DFT results

2H-Ge (-3% biaxial strain in the (0001) plane, other dimensions held) was studied in GFN1-xTB (tight binding), where its E$_{strain}$ equals 25.71 meV per atom and its average in-plane stress (σ$_{xx}$ + σ$_{yy}$)/2 (tensile > 0) equals -6.061 GPa.